Simulation summary

Task: estimate the DFT (r2SCAN) result for PdPtZn6 (space group Fmmm).
Answer: Pd 4d partial density of states at the Fermi level per eV per Pd atom 0.14, Pt 5d partial density of states at the Fermi level per eV per Pt atom 0.17 and Zn 3d partial density of states at the Fermi level per eV per Zn atom 0.008

Task: estimate the r²SCAN+rVV10 result for AlIn$_{2}$Sb$_{3}$ (space group No. 119).
Answer: average Bader charge of In 0.53 e, average Bader charge of Al 1.77 e and average Bader charge of Sb -0.94 e

Task: estimate the DFT (r2SCAN) result for BaSiZn (space group No. 194).
Answer: real part of the dielectric function at 633 nm 1.6 and optical dielectric constant (imaginary part, 633 nm) 12

Q: What does r²SCAN+U give for AsCdCuHO$_{5}$ (space group No. 62)?
A: The net magnetic moment μ is 0.00 Bohr magnetons per atom.

Task: estimate the DFT (r2SCAN) result for Al$_{2}$La$_{3}$Si$_{3}$ (space group No. 63).
Answer: La 5d partial density of states at the Fermi level per eV per La atom 0.60, La 4f partial density of states at the Fermi level per eV per La atom 0.080, Al 3p partial density of states at the Fermi level per eV per Al atom 0.21 and Si 3p partial density of states at the Fermi level per eV per Si atom 0.17

Task: estimate the r²SCAN+U shifted to the HSE06 gap result for O$_{4}$TiW (space group No. 65).
Answer: refractive index at 589 nm for light polarized along a 2.65, n$_{b}$(589 nm) 1.57 and index of refraction for c-polarized light (589 nm) 2.59

Q: What does DFT (r2SCAN) give for BiGaIr2Nb2 (space group No. 122)?
A: The in-plane (ab) hole effective mass is 0.60 m_0 and the hole eff. mass (c direction) is 1.2 m_0.

Task: estimate the r²SCAN+rVV10 result for AgBS$_{2}$ (space group No. 15).
Answer: ΔE(VB1–VB2) 0.82 eV

Task: estimate the DFT (r2SCAN) result for Mg$_{6}$Sr$_{3}$Zn$_{5}$ (space group No. 59).
Answer: Drude plasma energy ħΩ_p 3.27 eV, rms Fermi velocity ⟨v_F²⟩^(1/2) 4.46 ×10⁵ m/s, ρλ 22.5 ×10⁻¹⁶ Ω m², lowest free-carrier plasma energy 2.43 eV, highest plasma frequency ω$_{p}$ in any direction 4.17 eV and product of resistivity and electron mean free path along the most favourable axis 14.4 ×10⁻¹⁶ Ω m²

Q: What does DFT (r2SCAN) give for LaNRh (space group No. 131)?
A: The D(E$_{F}$) is 0.31 per eV per atom.

Q: What does DFT (r2SCAN) give for Cu5Ge (space group Cmmm)?
A: The K$_{0}$ is 151 GPa.

Task: estimate the DFT (r2SCAN) result for Ac$_{2}$AlO$_{6}$Rh (space group No. 225).
Answer: r²SCAN energy gap without spin-orbit interaction 1.62 eV

Task: estimate the hybrid DFT (HSE06) result for NpO$_{6}$SrTa (space group No. 163).
Answer: theoretical minimum direct band gap 3.10 eV

Q: What does r²SCAN+rVV10 give for La$_{2}$SrTe$_{3}$ (space group No. 71)?
A: The Sr 4d partial density of states at the Fermi level per eV per Sr atom is 0.30, the La 5d partial density of states at the Fermi level per eV per La atom is 0.98, the La 4f partial density of states at the Fermi level per eV per La atom is 0.20, the Te 5s partial density of states at the Fermi level per eV per Te atom is 0.003 and the Te 5p partial density of states at the Fermi level per eV per Te atom is 0.062.

Q: What does DFT (r2SCAN) give for AlCePt$_{2}$Si (space group No. 129)?
A: The D(E$_{F}$) is 0.66 per eV per atom.

Task: estimate the DFT (r2SCAN) result for Ba$_{4}$Ir$_{2}$O$_{10}$Ru (space group No. 36).
Answer: net magnetic moment μ 0.12 Bohr magnetons per atom

Q: What does DFT (r2SCAN) give for L12 Rh$_{3}$Zr (space group No. 221)?
A: The imaginary part of the interband dielectric function at 3 eV is 22 and the imaginary part of the interband dielectric function at 5 eV is 11.

Task: estimate the r²SCAN+rVV10 result for C$_{14}$H$_{12}$F$_{2}$O$_{8}$Zn (space group No. 15).
Answer: 3d-projected electron count per Zn site in the occupied bands 9.9, centroid of the occupied Zn 3d PDOS (E$_{VBM}$ = 0) -4.99 eV, 1s-projected electron count per H site in the occupied bands 0.5, centroid of the occupied H 1s PDOS (E$_{VBM}$ = 0) -6.88 eV, 2p-projected electron count per C site in the occupied bands 2.6 and centroid of the occupied C 2p PDOS (E$_{VBM}$ = 0) -5.22 eV

Task: estimate the r²SCAN shifted to the HSE06 gap result for Mo$_{2}$NdO$_{8}$Tl (space group No. 126).
Answer: index of refraction at 589 nm for light polarized perpendicular to the c-axis 2.14 and index of refraction for c-polarized light (589 nm) 2.18

Task: estimate the r²SCAN+U result for Sc3MoO6 (space group R-3).
Answer: avg. Bader vol. (Sc) 8.8 Å³, avg. Bader vol. (Mo) 12.5 Å³ and avg. Bader vol. (O) 13.6 Å³

Q: What does DFT (r2SCAN) give for AuIn3O6 (space group P-1)?
A: The 45 component of the elastic stiffness tensor in Voigt notation is 1.5 GPa, the 46 component of the elastic stiffness tensor in Voigt notation is -7.0 GPa and the 56 component of the elastic stiffness tensor in Voigt notation is -3.0 GPa.

Q: What does r²SCAN+U+rVV10 give for HgMn5Cl12 (space group C2/m)?
A: The hull distance is 9 meV per atom, the density is 3.57 g/cm³ and the formation energy per atom including spin-orbit coupling is -1.479 eV/atom.

Q: What does DFT (r2SCAN) give for AcAuZn (space group No. 194)?
A: The theoretical bandgap is 0.00 eV.

Q: What does DFT (r2SCAN) give for Ag$_{4}$Ba$_{3}$Ge$_{2}$ (space group No. 12)?
A: The Ba 5d partial density of states at the Fermi level per eV per Ba atom is 0.37, the Ag 4d partial density of states at the Fermi level per eV per Ag atom is 0.058, the Ge 4s partial density of states at the Fermi level per eV per Ge atom is 0.023 and the Ge 4p partial density of states at the Fermi level per eV per Ge atom is 1.10.